| Formula | System | Method | Zero-point energy correction [eV] |
|---|---|---|---|
| gaseous ScCp2(SH)⁻ | doublet, anion of: bis(cyclopentadienyl)(sulfanyl)scandium | ωB97X-D3(BJ) | 4.802 |